{"formula": "HgZnSeTe", "sg": "R3m", "xc": "Stillinger-Weber (force field)", "elastic stiffness coefficient c44 [GPa]": 20.03}
{"formula": "Ruddlesden–Popper Cs2CdCl4", "sg": "I4/mmm", "xc": "PBE", "elastic stiffness coefficient c44 [GPa]": 4.87, "Poisson's ratio (Voigt–Reuss–Hill average)": 0.309, "longitudinal sound speed in the polycrystalline material [km s⁻¹]": 2.747, "polycrystalline transverse sound velocity [km s⁻¹]": 1.444, "θ_D from elastic constants [K]": 146.4}
{"formula": "Sn4Ge8SeS3Te8", "sg": "P3m1", "xc": "PET-MAD-S 1.6 (machine-learned potential)", "elastic stiffness coefficient c44 [GPa]": 27.86, "highest zone-center phonon frequency of the computed cell [1/cm]": 221.6, "ΔH_mix relative to SnGe2SeTe2 (P3m1) and SnGe2STe2 (P3m1) [meV per atom]": 0.108, "Poisson's ratio (Voigt–Reuss–Hill average)": 0.214, "longitudinal sound speed in the polycrystalline material [km s⁻¹]": 3.137, "polycrystalline transverse sound velocity [km s⁻¹]": 1.891}
{"formula": "Ba4ScSbTa2O12", "sg": "P4/mmm", "xc": "MACE-MPA-0 (machine-learned potential)", "elastic stiffness coefficient c44 [GPa]": 61.24, "highest zone-center phonon frequency of the computed cell [1/cm]": 718.1}